## ordered Mg0.5Zn0.5O [R-3m, rhombohedral], -0.8% uniaxial strain parallel to [1-100]
GGA-PBEsol results
remark: without LO-TO splitting
highest zone-center phonon: 537 cm⁻¹